Calculated properties

KPtS6I in P-31m, no. 162 by PBEsol (remark: doubtful) → energy relative to the P312 order 33.18 meV/atom
Ta6CN2 in P-31m, no. 162, P-31m ordered phase, 67% dissimilar pairs by rSCAN (remark: doubtful: it includes the strain energy of another functional's geometry) → energy relative to the P312 order 21.60 meV/atom